DFT results

formula & case & method & remark & result \\
\hline
N on O's site in amorphous In-Ga-Zn oxide (In:Ga:Zn = 1:3:2) & at an O site originally bonded to Ga at 1.79 Å, Zn at 1.94 Å, Zn at 2.10 Å, In at 2.41 Å & HSE06 & a learned potential made the glass; not checked against measurements, and a related check on crystals missed; a single hole may be bound too weakly; one site in one model; includes a lasting rearrangement of the glass & effective U of the defect -0.23 eV \\
vacant oxygen site near the boundary between amorphous Al$_{2}$O$_{3}$ and the (-201) face of β-phase Ga$_{2}$O$_{3}$ & 3.1 Å into the β-Ga2O3 from interface 2, at a site bonded to 3 Ga & HISS & one site in one model; the same calculation in HSE06 missed its lab check & U_eff (q = +1) -0.47 eV \\
vacant O site near the boundary between non-crystalline HfO$_{2}$ and non-crystalline InGaZn$_{4}$O$_{7}$ & at a depth of 5.5 Å in amorphous InGaZn$_{4}$O$_{7}$ from interface 1, with 1 In and 3 Zn nearest neighbors & HISS & one site in one model; a nearby site is lower; a lower state of another sort isn't counted; not converged with the cell's size; a lower structure may be missing; the same calculation in HSE06 missed its lab check & U_eff (q = +1) -0.60 eV \\
self-trapped-hole peroxide center with net charge +2 in amorphous Ga-Zn mixed oxide ([Ga]:[Zn] = 2:1) & on atoms within a few Å of an O site at the VBM, initially bonded to Ga (1.86 Å), Zn (1.88 Å) and Zn (2.00 Å) & HSE06 (relaxed in HSE06) & a learned potential made the glass; not checked against measurements, and a related check on crystals missed; one site in one model; includes a lasting rearrangement of the glass; a lower form of another sort isn't counted & effective U of the defect -0.11 eV \\
N vacancy near the interface of Si$_{3}$N$_{4}$ deposited on the polar faces of Al$_{0.25}$Ga$_{0.75}$N & 1.2 Å into the amorphous Si3N4 from interface 1, the metal face, (0001), of Al0.25Ga0.75N against Si3N4, at a site bonded to 1 Ga + 2 Si & HISS & one site in one model; the same calculation in HSE06 missed its lab check & U_eff (q = +2) -0.71 eV; U_eff (q = +1) 2.29 eV; U_eff (q = 0) 0.25 eV \\
vacant O site near the boundary between non-crystalline ZrO$_{2}$ and non-crystalline Al$_{2}$O$_{3}$ & at a depth of 1.1 Å in amorphous Al$_{2}$O$_{3}$ from interface 2, with 2 Al and 1 Zr nearest neighbors & TASK & one site in one model; a lower structure may be missing; the same calculation in HSE06 missed its lab check & U_eff (q = +1) -0.55 eV \\
V_O defect in the interface region of SiO$_{2}$ on Si(111) & 2.5 Å deep in the a-SiO$_{2}$ layer measured from interface 2, bonded to 2 Si & HISS & one site in one model; a lower state of another sort isn't counted; the same calculation in HSE06 missed its lab check & U_eff (q = +1) -3.43 eV \\
nitrogen substituting for oxygen in amorphous InGaZnO$_{4}$ with a low density of 5.24 g/cm³ & on a fourfold-coordinated O site with Ga (1.86, 1.90 Å) and Zn (2.03, 2.27 Å) neighbors in the defect-free host & HSE06 (relaxed in HSE06) & a learned potential made the glass; not checked against measurements, and a related check on crystals missed; one site in one model; includes a lasting rearrangement of the glass & effective U of the defect 0.19 eV \\
oxygen vacancy (V_O) in the vicinity of the Al$_{2}$O$_{3}$/Al$_{0.25}$Ga$_{0.75}$N(0001) interface & interface 2 between Al$_{0.25}$Ga$_{0.75}$N (N face, (000-1)) and amorphous Al$_{2}$O$_{3}$, 2.9 Å into the Al$_{2}$O$_{3}$, 3 Al nearest neighbours & HISS & one site in one model; includes a wider rearrangement of the stack; a lower structure may be missing; the same calculation in HSE06 missed its lab check & U_eff (q = +1) -0.68 eV \\
near-interface Si vacancy in Si$_{4}$O$_{5}$N$_{2}$/Si(001) & Δz = 8.9 Å into Si from interface 2, site with coordination 4 (all Si) & TASK & one site in one model; a nearby site is lower; a lower state of another sort isn't counted; a broken-symmetry spin state; the same calculation in HSE06 missed its lab check & U_eff (q = +1) 0.16 eV; U_eff (q = 0) 0.73 eV \\
interstitial C near the interfaces of SiO$_{2}$ on 4H-SiC(0001) and (000-1) & 6.1 Å into the 4H-SiC from interface 2, the C face, (000-1), of 4H-SiC against SiO2, bonded to 1 C + 2 Si at charge +2, bonded to 4 Si at charge -2 & r2SCAN & one site in one model; a lower state of another sort isn't counted; the defect moves or rebonds away from this site; the same calculation in HSE06 missed its lab check & U_eff (q = 0) 1.14 eV; U_eff (q = -1) 0.03 eV \\
interstitial O$_{2}$ molecule in 2:3:1 amorphous In-Ga-Zn oxide (ratio In:Ga:Zn) & void-adjacent site whose q = 0 configuration is triplet O$_{2}$ with neither O metal-bound & HISS & a learned potential made the glass; not checked against measurements, and a related check on crystals missed; one site in one model & effective U of the defect 0.20 eV \\
nitrogen substituting for oxygen in amorphous indium gallium zinc oxide (In:Ga:Zn = 3:2:1) & on a fourfold-coordinated O site with Ga (1.88, 1.89 Å) and In (2.25, 2.29 Å) neighbors in the defect-free host & DD-PBE0 & a learned potential made the glass; not checked against measurements, and a related check on crystals missed; a single hole may be bound too weakly; one site in one model & effective U of the defect -0.35 eV \\
interstitial O in amorphous In-Ga oxide (In:Ga = 1:5) & at a site where it rests at charge 0 as a peroxide ion, with O bonded to Ga at 1.93 Å, Ga at 2.01 Å, and O bonded to Ga at 1.94 Å, Ga at 2.18 Å & r2SCAN & a learned potential made the glass; not checked against measurements, and a related check on crystals missed; a single hole may be bound too weakly; one site in one model & effective U of the defect -0.72 eV \\
interstitial hydrogen near the Si$_{3}$N$_{4}$/Si(001) heterointerface & 0.3 Å into Si, measured from interface 2, 1 N bonds (q = +1), 1 Si bonds (q = -1) & HSE06 & one site in one model; the H stays a proton, with its electrons on the stack's own atoms; this method missed its lab check & U_eff (q = 0) -0.52 eV \\
a Si vacancy near the interface of HfO2/SiO2 on Si0.75Ge0.25(001) strained to Si & 7.3 Å into the Si0.75Ge0.25 from interface 1, the upper (001) face of Si0.75Ge0.25 against SiO2, at a site bonded to 2 Ge + 2 Si & r2SCAN & one site in one model; not converged with the cell's size; the same calculation in HSE06 missed its lab check & U_eff (q = -1) 0.34 eV \\
molecular O$_{2}$ interstitial defect in a-In$_{2}$O$_{3}$ & site bordering a void, geometry at charge 0: spin-triplet O$_{2}$, one O without metal bonds, the other with d(O–In) = 2.62 Å & HISS & a learned potential made the glass; not checked against measurements, and a related check on crystals missed; one site in one model & effective U of the defect -0.67 eV \\
vacant O site near the boundary between non-crystalline SiO$_{2}$ and non-crystalline InGaZnO$_{4}$ & 0.3 Å deep in the a-SiO$_{2}$ layer measured from interface 1, bonded to 1 In, 1 Si and 1 Zn & HSE06 & one site in one model; a nearby site is lower; a lower state of another sort isn't counted; not converged with the cell's size; this method missed its lab check & U_eff (q = +1) -0.60 eV \\
self-trapped holes (a peroxide at charge +2) in amorphous Ga2O3 & on atoms within a few Å of an O site at the top of the valence band, originally bonded to Ga at 1.78 Å, Ga at 1.78 Å & HSE06 & a learned potential made the glass; not checked against measurements, and a related check on crystals missed; a single hole may be bound too weakly; one site in one model & effective U of the defect -0.93 eV \\
vacant O site near the interface of SiO$_{2}$ on the (001) surface of Si$_{0.5}$Ge$_{0.5}$ strained to Si & 0.7 Å deep in the a-SiO$_{2}$ layer measured from interface 2, bonded to 2 Si & TASK & one site in one model; includes a wider rearrangement of the stack; the carrier is trapped on other atoms nearby; the same calculation in HSE06 missed its lab check & U_eff (q = 0) 5.01 eV \\
N vacancy near the interface of Si$_{3}$N$_{4}$ deposited on the polar faces of GaN & interface 2 between GaN (N face, (000-1)) and amorphous Si$_{3}$N$_{4}$, 5.3 Å into the Si$_{3}$N$_{4}$, 3 Si nearest neighbours & r2SCAN & one site in one model; includes a wider rearrangement of the stack; the defect moves or rebonds away from this site; not converged with the cell's size; the same calculation in HSE06 missed its lab check & U_eff (q = +2) -0.77 eV \\
nitrogen substituting for oxygen in amorphous indium gallium zinc oxide (In:Ga:Zn = 2:1:2) & oxygen position formerly bound to one zinc (2.01 Å) and three indium atoms (2.08, 2.19, 2.24 Å) & HSE06 & a learned potential made the glass; not checked against measurements, and a related check on crystals missed; a single hole may be bound too weakly; one site in one model & effective U of the defect -0.79 eV \\
nitrogen substituting for oxygen in amorphous indium gallium zinc oxide (In:Ga:Zn = 1:4:1) & Ga–O bond distances of 1.85, 1.91 and 2.01 Å at this oxygen site before the defect is introduced & HSE06 (relaxed in HSE06) & a learned potential made the glass; not checked against measurements, and a related check on crystals missed; one site in one model & effective U of the defect -0.57 eV \\
O vacancy near the interface of SiO$_{2}$ deposited on the polar faces of GaN & interface 1 between GaN (Ga face, (0001)) and amorphous SiO$_{2}$, 3.6 Å into the SiO$_{2}$, 2 Si nearest neighbours & HISS & one site in one model; a nearby site is lower; a lower state of another sort isn't counted; not converged with the cell's size; the same calculation in HSE06 missed its lab check & U_eff (q = +1) -0.10 eV \\